Calculated properties

* SiMe2Cl2 adsorbed on bare W(110), coverage 0.88 per nm², reacted: split into SiC2H6 (on W) and 2 × Cl (on W), 2 Si-Cl bonds opened: vdW-DF2 (remark: the same calculation in r2SCAN+rVV10 missed its lab check; other products may be lower) energy change on reactive adsorption of the gas-phase molecule (negative if exothermic) -1.98 eV
* gas-phase dissociative electron attachment e⁻ + TiF4(PMe3) → TiF3(PMe3)⁻ + F: B2GP-PLYP-D3(BJ)//ωB97X-D3(BJ) (remark: not checked against measurements) thermodynamic energy threshold E_thr at 0 K 5.21 eV
* gaseous OsF, name: osmium monofluoride: PBE0-D3(BJ)//ωB97X-D3(BJ) (remark: not checked against measurements) anion vertical detachment energy 2.03 eV
* monoclinic ZrO2, Ge atom occupying a Zr lattice site (Ge_Zr), overall spin moment 0 μB when the defect charge is 0, 1 μB when it is -1: DFT-HSE06 (remark: one charge is never the lowest (negative U); such values missed their lab check) reorganization energy in charge state 0, from the optimized geometry of charge state -1 1.92 eV, Huang–Rhys factor S for relaxation in charge state 0 from the geometry of charge state -1 44, effective vibrational energy ħΩ of the charge 0 state along the 0/-1 configuration coordinate 41 meV, effective vibrational energy ħΩ of the charge -1 state along the 0/-1 configuration coordinate 28 meV